1. Hf2CuSb3 (space group P-4m2), (001) surface, ending in Sb over Hf: r²SCAN workfunction 4.7 eV
2. ZnIn2TeS3 (space group P2/m): r²SCAN+rVV10 formation energy per atom -0.7 eV per atom
3. Dy(IO3)3 (space group P2_1/c, no. 14), sulfur replacing oxygen (S_O), Wyckoff position 4e at (0.37, 0.66, 0.05): DD-RSH-CAM (remark: 4f levels left out) transition level (+3/+4) above Ev 2.22 eV, transition level (+3/+4) below Ec 4.10 eV, transition level (0/+3) above Ev 2.45 eV, transition level (0/+3) below Ec 3.87 eV
4. Ba3P6O6N8 (space group P-3), N vacancy, site 6g at 0.02 0.33 0.4, in equilibrium with the phases into which the crystal would decompose: r²SCAN with HSE06 band edges (remark: further charges may be stable) formation energy E_f of the defect with charge +1 for a Fermi level at the top of the valence band -0.52 eV, formation energy E_f of the defect with charge 0 for a Fermi level at the top of the valence band 2.38 eV, formation energy E_f of the defect with charge -1 for a Fermi level at the top of the valence band 5.44 eV, formation energy E_f of the defect with charge -2 for a Fermi level at the top of the valence band 9.86 eV, formation energy E_f of the defect with charge -3 for a Fermi level at the top of the valence band 14.94 eV
5. La3YO6 (space group Ia-3, no. 206), lanthanum self-interstitial (La_i): DD-RSH-CAM (remark: further charges may be stable) triple donor level (+2/+3) above Ev 4.40 eV, triple donor level (+2/+3) below Ec 1.46 eV, transition level (0/+2) above Ev 4.92 eV, transition level (0/+2) below Ec 0.95 eV
6. LiInNb3Cl9 (space group P-1, no. 2), (001) surface, In termination above Cl: r²SCAN calculated electronic band gap of the surface 1.02 eV
7. Fe6Al2B (space group P-62m, no. 189), (10-10) surface, Fe termination above Al: r²SCAN site-projected magnetic moment of the outermost Fe atoms 2.84 Bohr magnetons
8. YTi2O5 (space group Pmmn, no. 59), (010) surface, O termination above Ti, from the bulk band edges: HSE ionization potential (IP) 2.7 eV
9. kyanite-type Al2GeO5, (010) surface, Al2O4 termination above AlGe2O4: r²SCAN surface relaxation Δz of the outer O atoms (relative to the slab center, outward positive) 0.00 angstrom, surface relaxation Δz of the outer Al atoms (relative to the slab center, outward positive) -0.35 angstrom
10. HfZrO4 (space group Pc, no. 7), tantalum replacing hafnium neighboring strontium replacing hafnium (Ta_Hf–Sr_Hf), atomically ordered alloy: HSE (remark: Sr_Hf–Ta_Hf(-6) can rearrange into a lower defect; some electrons of Sr_Hf–Ta_Hf(-6) may be the host's own; Sr_Hf–Ta_Hf(-6) may not be converged) total magnetic moment in charge state -6 1 Bohr magnetons
11. Bi6O8S (space group R-3, no. 148), (01-12) surface, BiO termination above O: r²SCAN specific surface energy 0.2 J/m^2
12. BaCaCr2O8 (space group P-3m1), (10-10) surface, ending in O (out of CrO2) over CrO (out of CrO2) and 2 O: r²SCAN calculated electronic band gap of the surface 2.28 eV
13. Ba2ReO5 (space group Pnma, no. 62), (100) surface, BaO2 (out of BaReO2) termination above O, Re (out of BaReO2) and BaO, from the bulk band edges: HSE ionization potential (IP) 3.4 eV
14. 4H-ZnS (space group P6_3mc, no. 186), antisite sulfur on the zinc sublattice (S_Zn), on the 2b lattice site, (x, y, z) = (1/3, 2/3, 0.25): HSE double donor level (+1/+2) above Ev 0.23 eV, double donor level (+1/+2) below Ec 3.17 eV, donor level (0/+1) above Ev 0.72 eV, donor level (0/+1) below Ec 2.69 eV, acceptor level (-1/0) above Ev 2.02 eV, acceptor level (-1/0) below Ec 1.38 eV
15. 3C-SiC, migration of the germanium interstitial, q=0: RPA+ on HSE06's orbitals (remark: HSE06's gap at that k-point is only 0.44 eV in one structure, and the RPA is unsure at small gaps; HSE06's own value at that k-point differs by 0.55 eV from that with the cell's usual sampling, so the defect's levels disperse or its state differs; The program warned of gap_may_close; this method missed its lab check) ΔEm for three-dimensional migration 1.85 eV
16. α-quartz SiO2 (space group P3221), C on Si's site next to interstitial O: PBE0 donor level (0/+1) above Ev 2.12 eV
17. HfVO4 (space group C2/m, no. 12), (001) surface, O termination above O and HfV: r²SCAN+U surface relaxation Δz of the outer O atoms (relative to the slab center, outward positive) -0.05 angstrom
18. tetragonal CdP2, phosphorus vacancy (V_P), 8b (0.02, 0.02, 0.63): DD-RSH-CAM (remark: further charges may be stable) donor level (0/+1) above Ev 1.05 eV, donor level (0/+1) below Ec 1.15 eV, acceptor level (-1/0) above Ev 1.16 eV, acceptor level (-1/0) below Ec 1.04 eV
19. WFe2 (space group P6_3/mmc, no. 194), single copper impurity atom: r²SCAN (remark: it replaces Fe; with a chemical potential of 0.0 eV for the replaced atom) dissolution energy from the elemental solute 0.43 eV
20. MgMo2O7 (space group P21/c), (11-2) surface, ending in O (out of 3 O) over O (out of MoO2), half a plane of O, O, MoO (out of MoO2), MoO, 2 O (out of 3 O) and MgO: r²SCAN surface relaxation Δz of the outer O atoms (relative to the slab center, outward positive) -0.05 angstrom
21. Li3AlN2 (space group Ia-3, no. 206), lithium vacancy (V_Li): r²SCAN with HSE06 band edges (remark: further charges may be stable) ZPL (e⁻ capture at q = 0) 3.23 eV, Franck–Condon shift for electron capture at charge 0 0.56 eV, mean phonon energy ħω for electron capture at q = 0 75 meV, HR factor S, lower limit (e⁻ capture, charge state 0) 7.5, classical electron capture barrier ΔEb (initial charge 0) 3.17 eV, PL peak position for radiative electron capture by the 0 charge state 2.67 eV
22. L10 MnIr (space group P4/mmm), dilute Sb solute: r²SCAN (remark: it replaces Ir; with a chemical potential of -0.66 eV for the replaced atom) dissolution energy from the elemental solute 0.13 eV
23. Ba2Y2O5 (space group C2/m, no. 12), hydrogen interstitial defect (H_i): DD-RSH-CAM transition level (-1/+1) above Ev 4.13 eV, transition level (-1/+1) below Ec 1.58 eV
24. InGaZnO4 (space group P2/m, no. 10), indium vacancy neighboring nitrogen replacing oxygen (V_In–N_O), atomically ordered alloy: r²SCAN (remark: N_O–v_In(+4) may not be converged) metastable transition level (+3/+4) above Ev 0.28 eV
25. Ag5(PO4)Se (space group P4/nmm), (001) surface, ending in Se over 4 Ag, from the bulk band edges: r²SCAN ionization potential (IP) 5.4 eV
26. ScInTe3 (space group Cmc2_1, no. 36), hydrogen interstitial defect (H_i): HSE transition level (-1/+1) above Ev 0.95 eV, transition level (-1/+1) below Ec 0.21 eV
27. La2Zn2O5 (space group Pnma, no. 62), lanthanum vacancy (V_La), in the growth limit that most favours this defect: r²SCAN with HSE06 band edges (remark: further charges may be stable) energy of defect formation with the Fermi level at the gap centre -1.17 eV
28. Zn2SiO4 phase II, (001) surface, 2 O termination above half a plane of Zn and Si, from the bulk band edges: r²SCAN ionization potential (IP) 7.6 eV
29. Ba2Y(CO3)2F3 (space group Pbcn, no. 60), zirconium replacing yttrium (Zr_Y), in the growth limit that most favours this defect: r²SCAN with HSE06 band edges energy of defect formation with the Fermi level at the gap centre 0.62 eV
30. φ-AgIn2 (space group I4/mcm, no. 140), (110) surface, half a plane of In termination above In: r²SCAN specific surface energy 0.6 J/m^2
31. Ca3Al2P4 (space group C2/c, no. 15), (10-1) surface, Al termination above CaP, from the bulk band edges: HSE ionization potential (IP) 4.3 eV
32. ScRhSi2 (space group Pnma, no. 62), (001) surface, Sc termination above Si: r²SCAN directionally averaged tensile surface stress 2.0 N/m